When CeZnPO (R-3m) is calculated with r²SCAN, the shear elastic modulus is 56 GPa and the elastic modulus is 141 GPa.